Simulation summary

Formula	Symmetry	Case	Functional	Result
rhombohedral MgZrN2	R-3m	(0001) in-plane biaxial strain of -2%	MACE-MPA-0+D3(BJ) (machine-learned potential)	average volume per atom 10.9 A^3/atom
monoclinic CaBi2O4	C2/m	-	GLLB-SC	calculated VBM–CBM gap 3.89 eV